Calculated properties

1. Ag at the Σ17 (410)[001] symmetric tilt grain boundary in fcc Cu, one solute atom per 0.79 nm²: DFT (PBEsol) (remark: the same calculation in r2SCAN missed its lab check) segregation energy at the most stable site, relative to a substitutional site in bulk Cu (negative = favorable segregation) -0.84 eV